* N in-diffusion saddle point at the (110)-oriented W surface, most weakly bound N adatom at a coverage of 5.3 atoms/nm² (3 per cell), the rest remaining adsorbed, between its most stable surface site and its most stable subsurface site within 2.15 Å of the surface: rev-vdW-DF2 wavenumber ν̃ of the lower of two localised N modes across the path in a static lattice 522 cm⁻¹, ν_⊥(N) (higher of two modes perpendicular to the path, fixed host) 763 cm⁻¹
* a single Rh adatom on diamond(111), with one H on each top C atom: transition-state theory on PBEsol (remark: the same calculation in r2SCAN+rVV10 missed its lab check on barriers; it has partly or wholly broken a bond of the surface; the prefactor is assumed, and may be tenfold off) Γ_hop per path in the easiest direction at 25 °C 2.6e-06 s⁻¹, Γ_hop per path in the easiest direction at 100 °C 0.016 s⁻¹, Γ_hop per path in the easiest direction at 250 °C 370 s⁻¹, Γ_hop per path in the easiest direction at 400 °C 100000 s⁻¹
* dissociation of adsorbed cyclo[C(CH)CHCHCHCH] into cyclo[C(C)CHCHCHCH]* and H* on Ir(211): r2SCAN+rVV10//rev-vdW-DF2 (remark: the same calculation in rev-vdW-DF2 missed its lab check) E_TS − E_IS, with the adsorbed reactant as initial state 0.35 eV
* amorphous Si3N4 with 4.3 NH2 and 4.3 NH per nm², reaction N-H* + MoO2Cl2 → N-MoO2Cl* + HCl at a full inhibitor layer of HCOOH (bound by HCOOH + NH2* → CHO2* + NH3; 4.3 per nm²), less one molecule per cell,, 1.16 nm² cell: optB88-vdW//r2SCAN+rVV10 (remark: not checked against measurements; its edge-sharing tetrahedra may be unusually reactive; one patch of a glass that a learned potential made; the slab has a lower form) transition-state energy relative to the separated reactants 0.07 eV, barrier height measured from the adsorbed state 1.16 eV, reaction energy from the separated reactants to the adsorbed products -0.71 eV, E(separated products) − E(separated reactants) -0.24 eV
* InGaZnO4 (amorphous), Zn atom (neighbours O at 1.87, 1.89 and 1.91 Å; nearest metal Ga at 2.98 Å; 2.7 Å from the defect) at an O vacancy (charge +2; the missing O was bonded to 1 In, 2 Ga and 1 Zn; nearest metals Ga at 2.2 Å, Ga at 2.2 Å, In at 2.3 Å, Zn at 2.7 Å and In at 3.3 Å): r2SCAN (remark: not checked against measurements; a learned potential made the glass; without the cell's charged background, about 0.2 eV higher per unit of positive charge; with the core hole its sign may differ) Zn 1s BE shift (initial state only) vs. mean Zn BE of the defect-free film 0.76 eV, change in the atom's initial-state Zn 1s binding energy on introducing the defect 0.75 eV
* InMe3 adsorbed on bare hexagonal La2O3(0001), molecular adsorption, coverage 0.83 nm⁻²: rev-vdW-DF2//r2SCAN+rVV10 (remark: not checked against measurements) adsorption energy (negative if bound) -1.36 eV
* HfCl4 + C6H5OH → Hf(OC6H5)Cl3 + HCl transition state (gas phase), singlet path; second reactant: a molecular model of a phenolic hydroxyl; surface modeled: an oxidised carbon mask, or a resist: ωB97X-D3(BJ) length of the Hf-Cl bond being cleaved 2.73 Å, Mayer bond index of the breaking Hf···Cl bond 0.42, length of the H-O bond being cleaved 1.38 Å, Mayer bond index of the breaking H···O bond 0.23, length of the developing hafnium–oxygen bond 2.03 Å, MBO of the forming Hf–O bond 0.75
* a-GaZnO (Ga:Zn = 1:1), O vacancy (charge +1; the missing O was bonded to 2 Ga and 1 Zn; nearest metals Ga at 1.9 Å, Zn at 1.9 Å, Ga at 2.5 Å, Zn at 3.0 Å and Ga at 3.4 Å): LAK on r2SCAN geometries (remark: not checked against measurements; a learned potential made the glass; this form is never the stable one in HSE06) rms width of the whole ESR spectrum from In, Ga and H hyperfine coupling 70.8 mT, second-moment width √M_2 of the full In, Ga and H ESR hyperfine envelope omitting the nucleus with the largest share of M_2 1.1 mT, effective fraction of the ~160-atom cell over which the spin is delocalised (participation ratio) 0.043
* baddeleyite-type HfO2, (V_O + V_Hf) complex, charge -1, spin 1/2, on the O site with 3 Hf at a mean 2.08 Å, about C1 symmetry, nucleus: Hf with 7 O at 2.04 to 2.26 Å, 4.6 Å from the atom with the most spin: HSE06 (remark: this charge is never the stable one; the isotropic part lacks core polarization) ¹⁷⁷Hf Fermi contact hyperfine interaction 2.47 MHz, ¹⁷⁷Hf dipolar HFC A_dip (A∥ = A_iso + 2A_dip) 0.71 MHz
* Si(111), with one H on each top Si atom, reaction Si-H* + AlCl3 → Si-AlCl2* + HCl (ligand exchange on a hydrogen-ended surface), 1.15 nm² cell: HSE06-D3(BJ)//r2SCAN+rVV10 (remark: not checked against measurements) reactant adsorption energy (negative if bound) -0.81 eV, net energy change from isolated reactants to isolated products 0.70 eV, net energy change for adsorption plus surface reaction, starting from separated reactants and excluding product desorption 0.20 eV, energy required to desorb the gaseous product 0.50 eV
* the gas-phase reaction Ir(C5Me5)(CO)2 + H2 → IrH(CO)2 + C5Me5H: transition-state theory on ωB97M-V//PBE0-D3(BJ) (remark: not checked against measurements; the saddle lies below the separated products; oxidative addition wasn't searched) base-10 logarithm of the per-molecule reaction rate in s⁻¹ at 200 °C and p(co-reactant) = 100 Pa -14.3, base-10 logarithm of the per-molecule reaction rate in s⁻¹ at 300 °C and p(co-reactant) = 100 Pa -11.1, base-10 logarithm of the per-molecule reaction rate in s⁻¹ at 400 °C and p(co-reactant) = 100 Pa -8.9
* non-crystalline In–Ga–Zn oxide with [In]:[Ga]:[Zn] = 2:1:3, In atom (bonded to 6 O; 3.30 Å from the defect) at an O vacancy holding one H (charge -1; as H on metal; the missing O was bonded to 2 In and 1 Zn; nearest metals Zn at 1.8 Å, In at 2.1 Å, In at 2.3 Å, In at 3.3 Å and In at 3.4 Å): HSE06 on r2SCAN geometries (remark: such values missed their lab check, which had only other elements; a learned potential made the glass; metals trap two of the electrons, and in HSE06 such forms are almost never as stable as charge +1; includes a lasting rearrangement of the glass) quadrupole coupling constant C_Q of ¹¹⁵In -241 MHz
* dual cation-doped m-Hf0.5Zr0.5O2 (P21/c) with Al on 3.12% and Ga on 3.12% of cation sites and charge-compensating vacancies on 1.56% of O sites, σ = 0, single SQS configuration, Hf15Zr15AlGaO63: r2SCAN+rVV10 β 99.2 °, volume per cation 34.44 Å^3
* gaseous HfCl3(NMe2): PBE0-D3(BJ) electric dipole moment 3.27 D, energy of the highest-lying occupied molecular orbital -7.31 eV, calculated HOMO–LUMO gap 5.87 eV, ZPE 223.6 kJ/mol, S° at T = 298 K 450 J/(mol K), wavenumber of the strongest IR-active mode in the harmonic approximation 381 cm⁻¹
* amorphous phase of HfSiO4, one H2O molecule, bottleneck of one cell, ring = 2 Hf + 5 Si + 7 O, d(bottleneck center–nearest atom) = 1.46 Å in the unperturbed host, guest–host d_min = 1.60 Å for H···O: rev-vdW-DF2 on r2SCAN+rVV10 geometries (remark: not checked against measurements; a learned potential made the glass; for the intact gas, which may also react with the glass; a lower path may be missing) permeation activation energy E_P (maximum along the most favorable pathway through the glass, measured from the free gas) 0.86 eV, energy barrier for diffusion along the easiest path through the glass (highest point minus lowest-energy site) 2.11 eV
* ZnS(110) (B3 structure) with a partially dissociated H2S layer (1:1 with surface Zn, one-third present as SH + H), band of the rock of SH2 bonded to Zn (mixed with the bend of SH bonded to Zn; the lower in wavenumber of 2 such; 3 modes per cell), in-plane cell area of 1.2 nm²: r2SCAN+rVV10 portion of the band attributable to the stated motion 58 %